Calculations on an adlayer of TiCp on Al-terminated Al3Ti(110) (slab cell with a surface area of 1.4 nm²) with r2SCAN+rVV10//rev-vdW-DF2 (remark: not checked against measurements; the program warned about an electronic state) yield an average formation energy per adsorbate at a coverage of 4.3 nm⁻², relative to bulk Ti and gas-phase CH4 and H2 of 4.81 eV. With r2SCAN+rVV10//rev-vdW-DF2, we obtain for atomic Si adsorbed on Si-terminated TaSi2(10-12) (slab cell with a surface area of 1.53 nm²) (remark: not checked against measurements) an average formation energy per adsorbate at a coverage of 0.7 nm⁻², relative to gas-phase SiH4 and H2 of -0.26 eV, an average formation energy per adsorbate at a coverage of 3.9 nm⁻², relative to gas-phase SiH4 and H2 of -0.36 eV, an average formation energy per adsorbate at a coverage of 5.9 nm⁻², relative to gas-phase SiH4 and H2 of -0.29 eV, an average formation energy per adsorbate at a coverage of 7.9 nm⁻², relative to gas-phase SiH4 and H2 of -0.23 eV and an average formation energy per adsorbate at a coverage of 13.8 nm⁻², relative to gas-phase SiH4 and H2 of -0.05 eV. With r2SCAN+rVV10//rev-vdW-DF2, we obtain for atomic hydrogen on Al-terminated gamma-TiAl(110) (slab cell with a surface area of 1.37 nm²) (remark: not checked against measurements; the slab's lower magnetic state isn't used) an E_form per adsorbate (mean, 0.7 nm⁻², H2(g) reference) of -0.64 eV, an E_form per adsorbate (mean, 2.2 nm⁻², H2(g) reference) of -0.65 eV, an E_form per adsorbate (mean, 4.4 nm⁻², H2(g) reference) of -0.63 eV, an E_form per adsorbate (mean, 6.6 nm⁻², H2(g) reference) of -0.57 eV, an E_form per adsorbate (mean, 8.8 nm⁻², H2(g) reference) of -0.51 eV and an E_form per adsorbate (mean, 11.0 nm⁻², H2(g) reference) of -0.44 eV. With RPBE//rev-vdW-DF2, we obtain for CN adsorbed on Si/Ti-terminated Ti5Si3(0001) (slab cell with a surface area of 1.44 nm²) (remark: not checked against measurements; the program warned about an electronic state) a Ē_f per adsorbate (θ = 0.7 nm⁻², zero of energy: CH4(g), NH3(g), H2(g)) of 1.11 eV. With optB88-vdW//rev-vdW-DF2, we obtain for the N(CH3)2(ads) layer on MoSi2(110) (tetragonal phase, Mo/Si-term.) (slab cell with a surface area of 1.25 nm²) (remark: not checked against measurements) a Ē_f per adsorbate (θ = 0.8 nm⁻², zero of energy: CH4(g), NH3(g), H2(g)) of 1.00 eV, a Ē_f per adsorbate (θ = 1.6 nm⁻², zero of energy: CH4(g), NH3(g), H2(g)) of 1.06 eV, a Ē_f per adsorbate (θ = 2.4 nm⁻², zero of energy: CH4(g), NH3(g), H2(g)) of 1.03 eV, a Ē_f per adsorbate (θ = 3.2 nm⁻², zero of energy: CH4(g), NH3(g), H2(g)) of 1.04 eV, a Ē_f per adsorbate (θ = 4.0 nm⁻², zero of energy: CH4(g), NH3(g), H2(g)) of 1.15 eV and a Ē_f per adsorbate (θ = 4.8 nm⁻², zero of energy: CH4(g), NH3(g), H2(g)) of 1.27 eV. Calculations on C adlayer on the mixed Co/Si-terminated CoSi2(110) surface (slab cell with a surface area of 1.21 nm²) with optB88-vdW//rev-vdW-DF2 (remark: not checked against measurements; the surface itself rearranges; may be far too high, as forms that rebuild the surface were set aside) yield an average formation energy per adsorbate at a coverage of 7.4 nm⁻², relative to gas-phase CH4 and H2 of 2.46 eV and an average formation energy per adsorbate at a coverage of 8.2 nm⁻², relative to gas-phase CH4 and H2 of 2.48 eV. With optB88-vdW//rev-vdW-DF2, we obtain for layer of Al adatoms on the (111) surface of Cu (slab cell with a surface area of 0.9 nm²) (remark: not checked against measurements; lies above a mixture of thinner and denser layers in rev-vdW-DF2) an E_form per adsorbate (mean, 4.4 nm⁻², μ_Al = bulk Al) of -0.14 eV, an E_form per adsorbate (mean, 6.7 nm⁻², μ_Al = bulk Al) of -0.27 eV, an E_form per adsorbate (mean, 8.9 nm⁻², μ_Al = bulk Al) of -0.30 eV and an E_form per adsorbate (mean, 11.1 nm⁻², μ_Al = bulk Al) of -0.37 eV. With rev-vdW-DF2, we obtain for CH3C/Mo(111) (slab cell with a surface area of 1.2 nm²) (remark: at best metastable in rev-vdW-DF2) an average formation energy per adsorbate at a coverage of 10.0 nm⁻², relative to gas-phase CH4 and H2 of 1.67 eV and an average formation energy per adsorbate at a coverage of 10.8 nm⁻², relative to gas-phase CH4 and H2 of 1.84 eV.